First-principles data

formula	space group	case	functional	electronic DOS in a window of about ±0.2 eV centered on the Fermi energy [states/eV per atom]
ordered TaW0.5Mo0.5P2	Pm	-	PBE	0.467
YSc2BAs4	Pmmm	under 5 GPa	rSCAN	0.277